First-principles data

compound  symmetry  system  theory  result
TaOTe  Pmn2_1  -  r2SCAN meta-GGA  average DOS within approximately ±0.2 eV of the Fermi level 0.588 states/eV per atom
GeF2 (germanium difluoride)  Pnma  ε_[010] = -1.5%, uniaxial  rev-vdW-DF2  largest F–ligand distance in the first coordination shell 1.989 Å; average lateral strain 0.423 %
Ga2AlP2Sb  Imm2  -  PET-MAD-S 1.6 (machine-learned potential)  lowest optical phonon frequency at Γ (imaginary shown as negative) 73.77 cm⁻¹
Lu2MgO4  I4/mmm  at 4.5 GPa  HSE06@PBE  calculated band gap 5.24 eV